GGA-PBEsol run on a Ru vacancy in a stack of amorphous SiO2 between Ru(0001) electrodes with 1.1 more O per nm², 4.2 Å inside the electrode from interface 1, at a site bonded to 12 Ru, 10.5×10¹³ per cm² (remark: one site in one model; only its sign was checked against measurements) finished: shift of the electron barrier (positive if the effective work function rises) = 0.00 eV
rev-vdW-DF2 run on SiHCl_ads → SiH_ads + Cl_ads on silicon-terminated tetragonal MoSi2(112) finished: Si-Cl distance in the transition state (breaking bond) = 2.28 Å, magnitude of the transition state's imaginary frequency (rigid slab) = 60 cm-1, net Bader charge on the adsorbate in the transition state = -0.25 e, zero-point correction to the forward barrier = -0.02 eV
RPBE run on vacancy left by removing one Ru atom from the hcp Ru(10-11) surface, unreconstructed surface, lowest-energy termination (remark: not checked against measurements) finished: formation energy (against the bulk) = 1.14 eV
HSE06 hybrid DFT run on wurtzite GaN (space group P63mc), vacancy of Ga next to a vacancy of N, charge +2, spin 1, about Cs symmetry, nucleus: Ga with 4 N at 1.89 to 1.98 Å, 3.29 Å from the atom with the most spin, mean of 2 alike finished: quadrupole coupling eQVzz/h of ⁶⁹Ga = -20.9 MHz, field-gradient asymmetry η = 0.23, net spin on the atom (in its Voronoi cell) = -0.002 electrons, net s spin on the atom (in its PAW sphere) = -0.001 electrons, net p spin on the atom (in its PAW sphere) = -0.001 electrons, net d spin on the atom (in its PAW sphere) = 0.001 electrons
r²SCAN+rVV10 run on polar orthorhombic (Pca21) Hf0.5Zr0.5O2 with Er on 18.8% of the cation sites and compensating vacancies on 4.69% of the O sites, zero stress, single Hf13Zr13Er6O61 SQS, single domain, axis 1 ∥ long axis, axis 3 ∥ P (fluorite reference) (remark: not checked against measurements; the polar phase is strongly distorted; a more distorted form of the stress-free polar phase is lower) finished: elastic constant C11 = 346 GPa, elastic constant C22 = 386 GPa, elastic constant C33 = 373 GPa, elastic constant C23 = 129 GPa, elastic constant C13 = 108 GPa, elastic constant C12 = 140 GPa
HSE06 hybrid DFT run on diamond-cubic Ge (space group Fd-3m), Rh on Ge's site, with the pure elements as reservoirs (remark: an unsure finite-size correction; a hybrid suits this metal reservoir poorly; not checked against measurements) finished: formation energy with Fermi level in mid gap = 0.53 eV, most stable charge with Fermi level in mid gap = -1 e, formation energy with Fermi level at valence band top (charge +1) = 0.44 eV, formation energy with Fermi level at valence band top (charge 0) = 0.53 eV, formation energy with Fermi level at valence band top (charge -1) = 0.91 eV
LAK + Boltzmann transport with a constant mean free path run on La3Pd4Ge4 (space group Immm, No. 71), r²SCAN geometry, a < b < c setting (remark: not checked against measurements) finished: transverse orbital magnetoresistance Δρ/ρ (averaged over three axes, with field times mean free path at 100 T nm) = 2.9 %, transverse orbital magnetoresistance Δρ/ρ (averaged over three axes, with field times mean free path at 1000 T nm) = 68 %, longitudinal orbital magnetoresistance Δρ/ρ (averaged over three axes, with field times mean free path at 100 T nm) = 1.0 %, longitudinal orbital magnetoresistance Δρ/ρ (averaged over three axes, with field times mean free path at 1000 T nm) = 15 %
PBEsol + Boltzmann transport with a constant mean free path run on LuPd2Si (space group Pnma, No. 62), r²SCAN geometry, cell setting with c < b < a (remark: the same calculation in r2SCAN missed its lab check; so anisotropic that a polycrystal's value can lie far from the mean) finished: apparent carrier density from the size of the mean Hall coefficient at 295 K = 1.27 ×10²² cm⁻³, Hall mobility at 295 K per nm of mean free path = 1.74 cm²/(V s)